Computed values

RuWV<sub>4</sub> (space group P4/mmm, No. 123) | r2SCAN | density of states within about 0.2 eV of the Fermi energy: 0.597 states/eV per atom | free-carrier plasma energy averaged over all directions: 5.754 eV | in-plane Drude plasma frequency: 6.192 eV | c-axis unscreened plasma energy: 4.758 eV | directionally averaged resistivity–mean free path product: 9.151 10⁻¹⁶ Ω m² | in-plane ρλ product: 7.853 10⁻¹⁶ Ω m²
OsLaH<sub>6</sub> (space group R-3m, No. 166), cell parameters taken from ThOsH<sub>6</sub> | HSE06 | density of states within about 0.2 eV of the Fermi energy: 0.015 states/eV per atom